crystal, space group, case, method, remark, result
MgZn5S6, P3m1, -, GGA-PBEsol, -, volume 19.8 Å³ per atom
SnSi₄Ge₄C, "Cm, #8", "(100) in-plane biaxial strain of +2.25%, no out-of-plane cell relaxation", r2SCAN+SOC, -, "energy relative to the unstrained cell 12.56 meV/atom; mean in-plane stress, positive in tension 4.278 GPa"
SbS, "P-3m1, #164", +1% (0001) biaxial strain, rVV10, -, "energy relative to the unstrained cell 1.435 meV/atom; mean in-plane stress, positive in tension 0.864 GPa"
Nb₄Se₃S₅, "Cm, #8", "Cm chemical order, 58% hetero-pairs", r²SCAN, -, density of states within about 0.4 eV of the Fermi level 0.518 states/eV per atom
BaGe₃O₄, "P-62c, #190", -, MACE-MPA-0 (machine-learned potential), without LO-TO splitting, highest zone-center phonon 618 cm⁻¹
C₁₀H₄F₂O₂S, "Pnma, #62", -, DSH, -, theoretical smallest direct gap 6.560 eV
WAlO₄, "C2/m, #12", +1.2% (001) biaxial strain, HSE, -, theoretical band gap 2.32 eV
Sc₂GeS₄, "Fd-3m, #227", -, mBJ, -, hole mass (harmonic mean over directions) 0.553 m_e
BaIrPb, "P4/nmm, #129", P = 8 GPa, optB86b-vdW, -, volume 25.2 Å³ per atom
Mo5S6, P-31c, -, r²SCAN, -, volume 15.5 Å³ per atom
Al5BNP3As2, Pm, -, r²SCAN, -, formation energy -0.52 eV per atom
PdNi₅, "P-62m, #189", -, MS-B86bl, -, magnetic moment 0.66 μB per atom
MgHg₂Te₃, "P-3m1, #164", keeping the CdHg₂Te₃ lattice, mBEEF, -, theoretical band gap 0.00 eV
FeMnPt3Ni, P4mm, -, r²SCAN, not the ground state, density of states within about 0.2 eV of the Fermi level 0.835 states/eV per atom; spin polarisation near the Fermi level -57.44 %; largest spin moment on one atom 3.896 μB
Nb4Fe4Ru4Al3Ga, P-43m, -, MS-PBEl, doubtful: it includes the strain energy of another functional's geometry, formation energy -0.53 eV per atom
AuCu₄Ag₂In₂, "C2/m, #12", -, SOGGA, -, volume 15.1 Å³ per atom